crystal & system & theory & remark & result \\
\hline
amorphous InGaZnO4 & interstitial N & HSE06 & this method missed its lab check; a learned potential made the glass & trap level σ over sites (vertical transition 0 → +1, energies from E$_v$) 0.24 eV; trap level σ over sites (vertical transition -1 → 0, energies from E$_v$) 0.34 eV; trap level σ over sites (vertical transition -2 → -1, energies from E$_v$) 0.35 eV; trap level σ over sites (vertical transition -3 → -2, energies from E$_v$) 0.33 eV \\
amorphous As22Ge6Te72 & - & r2SCAN with HSE06's shift & a learned potential made the glass & index of refraction at 1550 nm 4.443 \\
a-Si$_{86}$B$_{14}$ (density 2.199 g/cm³) & - & r2SCAN+rVV10 & a learned potential made the glass & elastic modulus 113.413 GPa; bond length averaged over all bonds 2.284 angstrom; formation energy 0.314 eV per atom; pressure (p) -3.035 GPa \\
a-Ge$_{34}$Te$_{16}$Se$_{50}$ (at.%) & - & r2SCAN+rVV10 & a learned potential made the glass & harmonic lattice specific heat C$_V$ at 100 K 0.206 J g⁻¹ K⁻¹; harmonic lattice specific heat C$_V$ at 150 K 0.245 J g⁻¹ K⁻¹; harmonic lattice specific heat C$_V$ at 200 K 0.264 J g⁻¹ K⁻¹; harmonic lattice specific heat C$_V$ at 250 K 0.274 J g⁻¹ K⁻¹; harmonic lattice specific heat C$_V$ at 300 K 0.280 J g⁻¹ K⁻¹; harmonic lattice specific heat C$_V$ at 400 K 0.286 J g⁻¹ K⁻¹ \\